Simulation summary

Crystal	Space group	measured	Method	Remark	E_f [eV atom⁻¹]
MgScHf	I4mm	-	HSE06 hybrid DFT	-	0.0
Sn3Se4Te2	P-3m1	-	rVV10	-	-0.2
AgCNS	R3m	AgCNS (C2/c): formation enthalpy 21 kcal/mol, or 0.228 eV/atom	HSE06 hybrid DFT	-	0.2
Y3C	R-3m	-	OFR2	-	-0.3
SrCa3Pt6Zn2	R3m	-	PET-MAD-S 1.6 (machine-learned potential)	-	-1.0
Mg3HfZr5	Cm	-	r2SCAN meta-GGA	-	0.0
ordered TiGe0.5Si1.5	Cm	-	r2SCAN+SOC	-	-0.3
TlHSe	Pm	-	rev-vdW-DF2	-	-0.2
PdNiCuSn	I-4m2	-	HSE06 hybrid DFT	doubtful: it includes the strain energy of another functional's geometry	-0.3
Ni4Al3Ge	Im-3m	-	DFT-LDA	-	-0.6
Mg3Ru2Ag	P4/mmm	-	GGA-PBEsol	-	0.1
L21 ScAg2In	-	-	HSE06 hybrid DFT	doubtful: it includes the strain energy of another functional's geometry	-0.4